Calculated properties

formula, symmetry, case, theory, remark, result
monoclinic intermetallic Hf4Mn2Fe5Co, C2/m, -, GGA-PBEsol, -, average DOS within approximately ±0.4 eV of the Fermi level 1.115 states/eV per atom; degree of spin polarisation around EF -1.29 %; largest on-site spin moment 1.582 μ_B; mixing enthalpy with respect to R-3m Hf2MnCo3 and R-3m Hf2MnFe3 9.526 meV per atom
orthorhombic intermetallic TaNbMoAl9, Fmm2, "neutral missing Al atom (next to 8 Al, 2 Mo and 2 Ta), 36-atom cell", HSE03, -, average DOS within approximately ±0.4 eV of the Fermi level 0.145 states/eV per atom
hexagonal Ti3Ni3Ge2Si, P-62m, "neutral Si-on-Ge antisite defect, 27-atom cell, from the pure elements", r²SCAN, -, ΔEf -0.42 eV
BaCaNi2Si2, P4mm, "Au substituting for Ni, 1 in 8", HSE, -, average DOS within approximately ±0.4 eV of the Fermi level 0.502 states/eV per atom
CsPbIBr2, Pmn21, -, HSE, -, density 4.878 g/cm3; average nearest-neighbour interatomic distance 3.190 angstrom; a-axis length 4.707 angstrom; b-axis lattice constant 10.36 angstrom; lattice parameter c 17.50 angstrom; mean nearest-neighbor distance dNN(Br) 3.051 angstrom
rhombohedral intermetallic Fe6MnCo2, R-3, -, GGA-PBEsol, -, average DOS within approximately ±0.4 eV of the Fermi level 1.000 states/eV per atom; degree of spin polarisation around EF 16.89 %; GH 104.2 GPa; VRH Young's modulus 268.8 GPa; highest Gamma-point phonon wavenumber of the calculated cell 307.9 cm⁻¹; largest on-site spin moment 2.337 μ_B
monoclinic Cu2ZnSiSe3Te, Cm, "neutral missing Se atom (site 1 of 2), 32-atom cell", HSE12s, -, theoretical max. energy gap near EF 1.444 eV; theoretical energy gap between occupied and unoccupied states 1.444 eV
cubic beryllium cadmium telluride BeCd3Te4, P-43m, -, HSE, -, longitudinal wave velocity of the polycrystalline aggregate 3.518 km s⁻¹; transverse elastic wave velocity in the polycrystal 1.844 km s⁻¹; Debye temperature ΘD from the average sound velocity 194.2 K
orthorhombic silver aluminum fluoride Ag2AlF5, Immm, "(010) face, 14.0 Å film", AM05, -, electron affinity χ 5.39 eV
rhombohedral SrGeF6, R-3m, -, GGA-PBEsol, -, bulk modulus B 63 GPa
trigonal Hf2Zr2SSe7, P3m1, "neutral Hf self-interstitial, 48-atom cell, from the pure elements", r2SCAN+rVV10, -, ΔEf -0.81 eV
CaLa4N4, I4/m, -, r2SCAN+SOC, -, average DOS within approximately ±0.2 eV of the Fermi level 0.523 states/eV per atom
scheelite-type CaMoO4, -, "Lu substitutional on Mo, 1 in 8", DD-RSH-CAM, -, theoretical energy gap between occupied and unoccupied states 2.009 eV; total spin magnetic moment of the cell 3 μ_B; largest on-site spin moment 0.668 μ_B
hexagonal Y2AsSb, P63/mmc, "(11-20) face, 4.2 Å film", GGA-PBEsol, -, theoretical lowest direct band-gap energy E_dir 0.814 eV
tetragonal intermetallic Nb2CoIrPb2, P-4m2, -, DFT-LDA, doubtful, orientationally averaged effective hole mass (harmonic average) 0.362 m_e
intermetallic Zr3Pt3ZnAl2, -, "(010) thin film, about 12 Å thick ({10-10} on the underlying hexagonal axes), with Ni for the outermost Pt", HISS+SOC, -, work function φ 3.86 eV
hexagonal titanium gallium aluminum nitride Ti4GaAlN2, P-6m2, "(11-20) face, 5.9 Å film", DFT-LDA, -, average DOS within approximately ±0.2 eV of the Fermi level 0.701 states/eV per atom
Ga6Te5Se, -, 2D form, mBEEF, doubtful, electron affinity χ 3.73 eV
tetragonal cadmium mercury sulfide CdHg2S3, I-4m2, "(100) face, 6.2 Å film", GGA-PBEsol, -, surface formation energy 0.34 J m-2
Mn4GaAl3, Pmmm, "neutral Al-on-Mn antisite (next to 6 Al, 2 Ga and 4 Mn), 32-atom cell", PBEsol+DMFT, -, largest lasting magnetic moment of any d shell in the paramagnetic regime 2.744 μ_B; instantaneous d-shell moment (maximum over sites) 3.087 μ_B
Zr6PtPd, Pm-3, "neutral Pd-on-Zr antisite, 32-atom cell, from the pure elements", GGA-PBEsol, -, ΔEf -0.76 eV
monoclinic intermetallic Co2Ni3Al2, C2/m, -, MEAM (force field), -, GH 64.64 GPa; VRH Young's modulus 173.2 GPa; isotropic Poisson ratio (VRH) 0.339; longitudinal wave velocity of the polycrystalline aggregate 6.126 km s⁻¹; transverse elastic wave velocity in the polycrystal 3.020 km s⁻¹; Debye temperature ΘD from the average sound velocity 445.4 K
tetragonal intermetallic HfTiMoPd, P4mm, "(110) face, 6.8 Å film", GGA-PBEsol, -, average DOS within approximately ±0.2 eV of the Fermi level 1.124 states/eV per atom
Mg14InBi, P-6m2, "neutral He interstitial, 48-atom cell", HSEsol, -, average DOS within approximately ±0.4 eV of the Fermi level 0.348 states/eV per atom
tetragonal intermetallic CaY2Pd, P4/mmm, -, GGA-PBEsol, -, softest optical mode frequency at q = 0 (negative if unstable) 76.34 cm⁻¹
cubic CrN, -, -, r²SCAN, not the ground state, total magnetic moment per atom 1.47 μB per atom
modified-fluorite RuO2, -, "Sb substitutional on Ru, 1 in 8", WC, -, average DOS within approximately ±0.4 eV of the Fermi level 0.582 states/eV per atom
orthorhombic titanium tungsten nitride TiW3N4, Imm2, "(100) face, 7.1 Å film", r2SCAN+D3(BJ), -, average DOS within approximately ±0.2 eV of the Fermi level 0.459 states/eV per atom
tetragonal palladium thallium fluoride PdTl2F5, P4/mmm, -, DFT-LDA, "doubtful: the k-mesh, or the interpolation on it, may be too coarse", average DOS within approximately ±0.4 eV of the Fermi level 0.111 states/eV per atom
cubic lutetium fluoride LuF3, Pm-3m, "Hf substitutional on Lu, 1 in 8", r2SCAN-L, doubtful, total spin magnetic moment of the cell 0.926 μ_B
orthorhombic NiSbO2, C2221, "(010) face, 8.4 Å film", HSE, doubtful, work function φ 4.37 eV
trigonal niobium silicide Nb10Si7, P-31m, -, mBEEF, -, average DOS within approximately ±0.4 eV of the Fermi level 0.471 states/eV per atom